clean (100) facet of the cubic polymorph of TaN (distorted structure), Hf atom (bonded to 4 I, and to N of the surface) of intact adsorbed HfI4, coverage = 0.65/nm2 by r2SCAN+rVV10 (remark: the thin slab distorts; the surface is metastable, as it has a lower form) → length of the shortest hafnium–iodine bond 2.85 Å, maximum Hf–I bond length 2.88 Å, Hf–N bond length to the surface 2.08 Å, z coordinate relative to the highest non-hydrogen atom of the slab without adsorbate 1.6 Å